Computed values

With ωB97X-D3(BJ), we obtain for gaseous VCl2⁻ (quintet, anion of: vanadium dichloride) a centre-to-ligand V–Cl distance of 2.343 angstrom and an angle subtended at V by two Cl atoms of 180 deg. With ωB97X-D3(BJ), we obtain for the vapor-phase abstraction reaction of VCl4 with hydrogen atoms producing VCl3 and HCl a reacting V-Cl bond length in reactant 1 of 2.12 angstrom, a V–Cl Mayer bond order in the first reactant (reacting bond) of 1.20 and a Hirshfeld charge of V in the first reactant of 0.34 e.